Simulation summary

compound  symmetry  case  method  κL ∥ a (within one 100 nm grain) [W m-1 K-1]  lattice thermal conductivity along the b axis within a single 100 nm grain [W m-1 K-1]  κL ∥ c (within one 100 nm grain) [W m-1 K-1]
CaLaAgTe3  P21/m  at 300 K  r2SCAN+rVV10  0.83  1.6  0.70
Ba2SeF2  I4/mmm  at 600 K  r2SCAN+rVV10  1.9  1.9  0.91